adsorbate-free Mo(110), Mo atom (in ClMo; bonded to Cl, and to 4 Mo of the surface) of reacted MoCl5 (split into ClMo (on Mo) and 4 × Cl (on Mo)), areal coverage of 0.89 per square nanometer / r²SCAN ΔSCF on r²SCAN+rVV10 geometries (remark: its lab check passed, but had no case like this; other products may be lower; less sure for a transition metal in a compound) / molybdenum 3d5/2 electron binding energy below the Fermi level after calibration against a single experimental peak: 227.36 eV / Mo 3d5/2 binding energy shift relative to the substrate peak: -0.53 eV / initial-state contribution to the Mo 3d5/2 core-level shift relative to the substrate peak: -0.40 eV / relaxation contribution to the Mo 3d5/2 chemical shift with respect to the substrate peak: -0.13 eV